PET-OMAD-S (machine-learned potential) gives rhombohedral InGa3BAs5 [R3m] (6 GPa) a mean atomic volume of 20.3 A^3/atom.
TPSS predicts that GaNbCN [P-6m2] (on the lattice of ScNbCN) has a density of states within about 0.2 eV of the Fermi energy of 0.572 states/eV per atom.
BEEF-vdW gives Ca3SbBrCl2 [P4/mmm] a calculated smallest valence-to-conduction band gap at the same k-point of 1.830 eV.
DFT-LDA predicts that trigonal InAlWO6 [P-31c] has a conduction-band effective mass of 0.92 m_e.
DFT (r2SCAN) predicts that orthorhombic TiSiGe [Fdd2] (+1% [100] uniaxial strain) has a calculated energy band gap of 0.00 eV.
Stillinger-Weber (force field) gives rhombohedral Hg3Zn4Te7 [R3m] (R3m-ordered, unlike-pair fraction 14%) an E − E(R3m order, 43% unlike pairs) of -0.069 meV atom⁻¹.
HSE12 predicts that triclinic C7H6ClNO4S [P-1] (-1.5% [001] uniaxial strain, lateral dimensions fixed) has a calculated energy band gap of 3.98 eV.
DFT (PBEsol) predicts that orthorhombic PtCuPO2 [Cmc21] has a calculated energy band gap of 0.00 eV.
DFT (PBEsol) gives RuNi2Pt2Pd [P4/mmm] (+1% biaxial strain in the (001) plane) a lattice constant a of 2.717 Å, a c of 10.78 Å, a calculated density of 14.92 g/cm³, an average distance from each atom to its closest neighbor of 2.613 Å, a smallest first-neighbour distance of ruthenium of 2.696 Å and a longest Ru bond length in the first coordination shell of 2.717 Å.
DFT (r2SCAN) gives tetragonal CoAuSn [I4/mmm] (6 GPa) a mean atomic volume of 16.4 A^3/atom.
DFT (PBEsol) gives trigonal TiSi3NbC5 [P3m1] (-1% [0001] uniaxial strain) a density of states within about 0.2 eV of the Fermi energy of 0.323 states/eV per atom, a total energy per atom referenced to zero strain of 1.227 meV atom⁻¹ and a uniaxial stress σ (positive in tension) of -3.105 GPa.
DFT (r2SCAN) predicts that tetragonal CuSnSb2 [I-42d] ((001) plane strained biaxially by +1.5%, remaining dimensions unchanged) has an average distance from each atom to its closest neighbor of 2.633 Å, a smallest first-neighbour distance of antimony of 2.553 Å and a longest Sb bond length in the first coordination shell of 2.553 Å.